Simulation summary

r2SCAN+rVV10 gives the reaction O-H* + TiBr4 → O-TiBr3* + HBr on methylated a-SiO₂ slab modeling SiOCH, bearing 2.8 Si-CH₃ groups and 1.4 OH groups per nm² (1.45 nm² surface unit cell) (remark: this method missed its lab check on barriers; one patch of a glass that a learned potential made; the slab may have a lower form) an activation barrier from the adsorbed state of 0.54 eV and a transition-state energy relative to the separated reactants of -0.03 eV.

HSE06-D3(BJ)//r2SCAN+rVV10 gives the reaction H* + H* → H2(g) (recombinative desorption) with one atom from each of two neighbouring top atoms that aren't dimerised (GeH-H and GeH-H) on H-covered Si(001)-2×1 (surface cell area 2.36 nm²) (remark: r2SCAN+rVV10 missed its lab check on barriers; a lower path may exist) an E_act of 2.17 eV and a reverse activation barrier measured from the adsorbed final state of 2.26 eV.